Compound	Symmetry	Case	Method	Result
TaTiCo6Al4	Pmm2	biaxial ε∥ = -1.5%, (001) plane	PET-OMat-S (machine-learned potential)	energy difference ΔE with respect to the unstrained lattice 3.028 meV/atom; average in-plane stress (σxx + σyy)/2 (tensile > 0) -2.475 GPa
PtGe3Se3Te	P4/mmm	+2% uniaxial deformation along [110]	DFT-r2SCAN	energy difference ΔE with respect to the unstrained lattice 1.962 meV/atom; applied uniaxial stress (σ > 0 for tension) 1.525 GPa
ZrTa5C6	P-3m1	-3% biaxial strain in the (0001) plane	PET-OMat-S (machine-learned potential)	energy difference ΔE with respect to the unstrained lattice 36.80 meV/atom; average in-plane stress (σxx + σyy)/2 (tensile > 0) -18.01 GPa
SnSi3C2Ge2	Pm	+1.6% biaxial strain in the (010) plane	SevenNet-0 (machine-learned potential)	energy difference ΔE with respect to the unstrained lattice 4.442 meV/atom; average in-plane stress (σxx + σyy)/2 (tensile > 0) 2.648 GPa
WCSe	-	freestanding sheet, biaxially strained in plane by +0.75%	PET-OMAD-S (machine-learned potential)	energy difference ΔE with respect to the unstrained lattice 0.517 meV/atom; mean in-plane 2D stress (positive = tensile) 0.448 N/m
ordered Sn0.5Ge0.5O	P4/nmm	biaxial ε∥ = +0.8%, (001) plane	rev-vdW-DF2	energy difference ΔE with respect to the unstrained lattice 1.014 meV/atom; average in-plane stress (σxx + σyy)/2 (tensile > 0) 1.472 GPa
ordered In0.5Ga0.5N	Pmc2_1	-1.5% uniaxial deformation along [001]	PBE+D3	energy difference ΔE with respect to the unstrained lattice 2.154 meV/atom; applied uniaxial stress (σ > 0 for tension) -3.359 GPa
Ba2TiNbO6	P4/mmm	-1% biaxial strain in the (001) plane	PET-OMat-S (machine-learned potential)	energy difference ΔE with respect to the unstrained lattice 2.948 meV/atom; average in-plane stress (σxx + σyy)/2 (tensile > 0) -3.462 GPa
Ca2RuO4	Cmce	+1.5% uniaxial strain along [010], other dimensions held	SevenNet-0 (machine-learned potential)	energy difference ΔE with respect to the unstrained lattice 1.319 meV/atom; applied uniaxial stress (σ > 0 for tension) 2.163 GPa
Cu2NiSn	Amm2	+2.25% uniaxial strain along [100]	PET-OMAD-S (machine-learned potential)	energy difference ΔE with respect to the unstrained lattice 2.888 meV/atom; applied uniaxial stress (σ > 0 for tension) 2.974 GPa
K2NiF4-type Ca2SiO4	-	biaxial ε∥ = +2%, (110) plane	vdW-DF-cx	energy difference ΔE with respect to the unstrained lattice 10.05 meV/atom; average in-plane stress (σxx + σyy)/2 (tensile > 0) 7.164 GPa
TaVO5	Pmn2_1	(010) biaxial strain, ε∥ = +1.6%, ε⊥ = 0	PET-OMAD-S+D3(BJ) (machine-learned potential)	energy difference ΔE with respect to the unstrained lattice 8.223 meV/atom; average in-plane stress (σxx + σyy)/2 (tensile > 0) 6.199 GPa
tetragonal LaNbO4	-	biaxial ε∥ = +0.75%, (001) plane	DFT-PBE	energy difference ΔE with respect to the unstrained lattice 1.003 meV/atom; average in-plane stress (σxx + σyy)/2 (tensile > 0) 1.638 GPa
Ca2TiSiO6	P4/mmm	-2.25% uniaxial deformation along [001]	MACE-MPA-0 (machine-learned potential)	energy difference ΔE with respect to the unstrained lattice 4.629 meV/atom; applied uniaxial stress (σ > 0 for tension) -6.433 GPa
LiH	Fm-3m	-1% biaxial strain in the (111) plane	DFT-PBEsol	energy difference ΔE with respect to the unstrained lattice 0.812 meV/atom; average in-plane stress (σxx + σyy)/2 (tensile > 0) -1.119 GPa
AlN	Fm-3m	under +2.4% shear between [001] and [110]	MEAM (force field)	energy difference ΔE with respect to the unstrained lattice 4.175 meV/atom; shear stress 6.525 GPa
MgTiO3	C2/m	biaxial ε∥ = +3%, (001) plane	DFT-PBEsol	energy difference ΔE with respect to the unstrained lattice 14.56 meV/atom; average in-plane stress (σxx + σyy)/2 (tensile > 0) 6.775 GPa
ordered Ta0.25Nb0.75Se2	P2/m	+0.75% uniaxial deformation along [100]	MACE-MPA-0 (machine-learned potential)	energy difference ΔE with respect to the unstrained lattice 0.179 meV/atom; applied uniaxial stress (σ > 0 for tension) 0.319 GPa
Ca5Ge3H	I4/mcm	under +2.25% shear between [100] and [001]	DFT-PBE	energy difference ΔE with respect to the unstrained lattice 1.127 meV/atom; shear stress 0.691 GPa
CsBiF6	R-3	under +5.4% shear between [1-100] and [0001]	DFT-PBE	energy difference ΔE with respect to the unstrained lattice 0.643 meV/atom; shear stress 0.181 GPa
hcp Ti	-	biaxial ε∥ = +0.8%, (0001) plane	GFN1-xTB (tight binding)	energy difference ΔE with respect to the unstrained lattice 2.557 meV/atom; average in-plane stress (σxx + σyy)/2 (tensile > 0) 2.015 GPa
MoCrSb4	P2/m	biaxial ε∥ = -0.5%, (001) plane	PET-OMat-S (machine-learned potential)	energy difference ΔE with respect to the unstrained lattice 0.475 meV/atom; average in-plane stress (σxx + σyy)/2 (tensile > 0) -0.639 GPa
Ba2BiTaO6	I4/m	+2.4% [001] uniaxial strain, lateral dimensions fixed	PET-OMAD-S (machine-learned potential)	energy difference ΔE with respect to the unstrained lattice 6.824 meV/atom; applied uniaxial stress (σ > 0 for tension) 5.596 GPa
beta-Zn2V2O7	-	-2.4% uniaxial deformation along [100]	MACE-MPA-0+D3(BJ) (machine-learned potential)	energy difference ΔE with respect to the unstrained lattice 1.288 meV/atom; applied uniaxial stress (σ > 0 for tension) -1.514 GPa
GeSi2N4	Imma	under +1.12% shear between [010] and [001]	MACE-MPA-0 (machine-learned potential)	energy difference ΔE with respect to the unstrained lattice 1.122 meV/atom; shear stress 3.557 GPa
tausonite (SrTiO3)	-	+1.5% [111] uniaxial strain, lateral dimensions fixed	rev-vdW-DF2	energy difference ΔE with respect to the unstrained lattice 2.757 meV/atom; applied uniaxial stress (σ > 0 for tension) 4.798 GPa
In2Ga4As5Sb	P3m1	+2% uniaxial deformation along [11-20]	DFT-PBE	energy difference ΔE with respect to the unstrained lattice 2.625 meV/atom; applied uniaxial stress (σ > 0 for tension) 1.487 GPa
CaSn3Se2S2	P4/mmm	biaxial ε∥ = -2%, (001) plane	DFT (LDA)	energy difference ΔE with respect to the unstrained lattice 10.68 meV/atom; average in-plane stress (σxx + σyy)/2 (tensile > 0) -3.725 GPa
TiWSi4	F222	+1.6% biaxial strain in the (001) plane	PET-OMAD-S (machine-learned potential)	energy difference ΔE with respect to the unstrained lattice 7.113 meV/atom; average in-plane stress (σxx + σyy)/2 (tensile > 0) 5.025 GPa
Ba2ZrSnO6	P4/mmm	biaxial ε∥ = -1.2%, (001) plane	rigid-ion Morse (force field)	energy difference ΔE with respect to the unstrained lattice 4.933 meV/atom; average in-plane stress (σxx + σyy)/2 (tensile > 0) -4.685 GPa
MgAl2	Fd-3m	+1.5% biaxial strain in the (001) plane, other dimensions held	MEAM (force field)	energy difference ΔE with respect to the unstrained lattice 3.524 meV/atom; average in-plane stress (σxx + σyy)/2 (tensile > 0) 1.914 GPa
zinc-blende InSb	F-43m	+1.5% biaxial strain in the (001) plane	PET-OMat-S (machine-learned potential)	energy difference ΔE with respect to the unstrained lattice 1.874 meV/atom; average in-plane stress (σxx + σyy)/2 (tensile > 0) 0.561 GPa